Pb3TeO4I2 [Amm2] / r²SCAN shifted to the HSE06 gap+SOC / calculated onset energy in excess of the band gap E_g: 0.29 eV / photon energy at which the direct absorption coefficient reaches 10 μm⁻¹: 3.20 eV / α_direct at λ = 589 nm: 0.00 per μm / ideal solar cell efficiency for a 0.5 μm thick absorber with direct absorption only: 11.6 %
orthorhombic PdNiLiO4 [Imma, no. 74] / r²SCAN+U shifted to the HSE06 gap / calculated onset energy in excess of the band gap E_g: 0.38 eV / photon energy at which the direct absorption coefficient reaches 10 μm⁻¹: 3.06 eV / α_direct at λ = 589 nm: 0.00 per μm / ideal solar cell efficiency for a 0.5 μm thick absorber with direct absorption only: 11.5 %
LaN [Pmmn] / r²SCAN shifted to the HSE06 gap / calculated onset energy in excess of the band gap E_g: 0.21 eV / photon energy at which the direct absorption coefficient reaches 10 μm⁻¹: 1.47 eV / α_direct at λ = 589 nm: 19 per μm / ideal solar cell efficiency for a 0.5 μm thick absorber with direct absorption only: 24.9 %
orthorhombic SnB2S4 [Cccm, no. 66] / r²SCAN shifted to the HSE06 gap / calculated onset energy in excess of the band gap E_g: 0.50 eV / photon energy at which the direct absorption coefficient reaches 10 μm⁻¹: 3.13 eV / α_direct at λ = 589 nm: 0.00 per μm / ideal solar cell efficiency for a 0.5 μm thick absorber with direct absorption only: 6.2 %
trigonal RbCs2Sb2Br9 [P-3m1, no. 164] / r²SCAN+rVV10 shifted to the HSE06 gap / calculated onset energy in excess of the band gap E_g: 0.04 eV / photon energy at which the direct absorption coefficient reaches 10 μm⁻¹: 2.72 eV / α_direct at λ = 589 nm: 0.00 per μm / ideal solar cell efficiency for a 0.5 μm thick absorber with direct absorption only: 13.5 %
AgPdPtO4 [Imma] / r²SCAN shifted to the HSE06 gap / calculated onset energy in excess of the band gap E_g: 0.34 eV / photon energy at which the direct absorption coefficient reaches 10 μm⁻¹: 2.10 eV / ideal solar cell efficiency for a 0.5 μm thick absorber with direct absorption only: 19.1 %
PbAuO2 [P-1] / r²SCAN shifted to the HSE06 gap / calculated onset energy in excess of the band gap E_g: 0.87 eV / photon energy at which the direct absorption coefficient reaches 10 μm⁻¹: 2.66 eV / α_direct at λ = 589 nm: 0.93 per μm / ideal solar cell efficiency for a 0.5 μm thick absorber with direct absorption only: 11.3 %
trigonal PuYRbBr6 [P-31c, no. 163] / r²SCAN+rVV10 shifted to the HSE06 gap / calculated onset energy in excess of the band gap E_g: 0.04 eV / photon energy at which the direct absorption coefficient reaches 10 μm⁻¹: 1.77 eV / α_direct at λ = 589 nm: 2.6 per μm / ideal solar cell efficiency for a 0.5 μm thick absorber with direct absorption only: 25.9 %
BaGdAgS3 [Cmcm] / r²SCAN+rVV10 shifted to the HSE06 gap / calculated onset energy in excess of the band gap E_g: 0.52 eV / photon energy at which the direct absorption coefficient reaches 10 μm⁻¹: 3.66 eV / α_direct at λ = 589 nm: 0.00 per μm / ideal solar cell efficiency for a 0.5 μm thick absorber with direct absorption only: 3.9 %
CsPdHCl6 [P-1] / r²SCAN+rVV10 shifted to the HSE06 gap / calculated onset energy in excess of the band gap E_g: 0.07 eV / photon energy at which the direct absorption coefficient reaches 10 μm⁻¹: 2.46 eV / α_direct at λ = 589 nm: 0.00 per μm / ideal solar cell efficiency for a 0.5 μm thick absorber with direct absorption only: 15.6 %
monoclinic AmBa2K3O6 [C2/m, no. 12] / r²SCAN shifted to the HSE06 gap / calculated onset energy in excess of the band gap E_g: 0.07 eV / photon energy at which the direct absorption coefficient reaches 10 μm⁻¹: 4.22 eV / α_direct at λ = 589 nm: 0.00 per μm / ideal solar cell efficiency for a 0.5 μm thick absorber with direct absorption only: 5.4 %
monoclinic PaTl2CsBr8 [P2/m, no. 10] / r²SCAN+rVV10 shifted to the HSE06 gap / calculated onset energy in excess of the band gap E_g: 0.32 eV / photon energy at which the direct absorption coefficient reaches 10 μm⁻¹: 2.88 eV / α_direct at λ = 589 nm: 0.00 per μm / ideal solar cell efficiency for a 0.5 μm thick absorber with direct absorption only: 10.5 %